Simulation summary

CoCu$_{3}$ (space group P-6m2), (11-20) slab, 6.2 Å film; HSE06 (remark: doubtful: the cells may be in different spin or electronic states, so their differences needn't come from the stated change); workfunction: 4.21 eV
Ag$_{3}$Te (space group P6$_{3}$/mmc), (10-11) slab, 10.6 Å film; OFR2 (remark: doubtful: it includes the strain energy of another functional's geometry); surface energy: 0.24 J m⁻²
Ga$_{2}$BAs$_{2}$Sb (space group Imm2), (100) slab, 7.8 Å film; r2SCAN; electron affinity χ: 4.41 eV
Ti$_{5}$Pd (space group P4/mmm), (110) slab, 6.1 Å film; r2SCAN; surface energy: 1.83 J m⁻²
anti-ThCr2Si2-type Gd$_{2}$BiO$_{2}$, point defect Ta$_\text{Gd}$, 10% Ta; PBEsol; density of electronic states g(E) within roughly 0.4 eV on either side of the Fermi level: 0.538 states/eV per atom; spin polarization near the Fermi level: -61.73 %; total spin moment m$_{s}$ of the cell: 62.41 μB; highest spin moment of any atom: 6.822 μB
Cs$_{4}$RhO$_{4}$ (space group C2/m), point defect N$_\text{O}$, 1 in 16; PBEsol; total spin moment m$_{s}$ of the cell: 9 μB; highest spin moment of any atom: 1.348 μB
BN (space group F-43m), Co substituting for B, 6.25% Co; PBEsol; total spin moment m$_{s}$ of the cell: 2 μB; highest spin moment of any atom: 1.294 μB
YAgOSe (space group R-3m), (11-20) slab, 9.9 Å film; HSE06; computed VBM–CBM gap: 1.87 eV
FeBiO$_{4}$ (space group Cmmm), point defect Va$_\text{O}^{0}$ (4-fold site), 24-atom cell; PBEsol; density of electronic states g(E) within roughly 0.4 eV on either side of the Fermi level: 0.434 states/eV per atom; spin polarization near the Fermi level: -50.20 %; highest spin moment of any atom: 2.581 μB
MoPt$_{2}$Si$_{2}$Ge, slab cut parallel to the (010) plane, about 9 Å thick (on the ordered crystal's own axes), with Sn for the outermost Si; optB88-vdW; density of electronic states g(E) within roughly 0.2 eV on either side of the Fermi level: 0.865 states/eV per atom
HfPt4S2Se8 (space group Cm); PET-OMat-S (machine-learned potential) (remark: doubtful: it includes the strain energy of another functional's geometry); enthalpy of formation: -0.55 eV atom⁻¹
Au$_{2}$AgZn (space group R-3m); vdW-DF3-opt2; density of electronic states g(E) within roughly 0.2 eV on either side of the Fermi level: 0.255 states/eV per atom; ⟨v$_{F}$⟩: 11.69 10⁵ m/s